First-principles data

Crystal; Symmetry; Case; Theory; Remark; ²⁷Al isotropic hyperfine coupling constant [MHz]; ²⁷Al anisotropic hyperfine constant b (A∥ = a + 2b) [MHz]
AlN; -; Co_{Al}, charge -1, spin 3/2, about C3v symmetry, nucleus: Al with 4 N at 1.89 Å, 4.99 Å from the atom with the most spin; PBEsol on HSE06 geometries; the isotropic part lacks core polarization; 1.72; 0.29
alpha-Al2O3; R-3c; Y on Al's site next to interstitial O, charge +1, spin 1/2, about C1 symmetry, nucleus: Al with 6 O at 1.77 to 1.96 Å, 1.79 Å from the atom with the most spin; PBEsol on HSE06 geometries; the isotropic part lacks core polarization; -12.0; 1.15